Computed values

crystal, case, theory, remark, increase in infrared intensity per cell (equivalent single line of the same height) [km/mol]
OH-terminated α-cristobalite SiO2(101) with 4.9 single Si-OH groups per nm², "gain peak (mostly the O-H stretch of hydrogen-bonded OH bonded to Si) in the infrared difference spectrum (after less before, reacting groups only, field normal to the surface, 20 cm-1 line width) of the step O-HfCl3* + tBuOH → O-HfCl2(OtBu)* + HCl (earlier: HfCl4 binds at O-H and loses Cl as HCl), supercell cross-section 1.6 nm²", r2SCAN+rVV10, not checked against measurements; the product may have lower forms, 240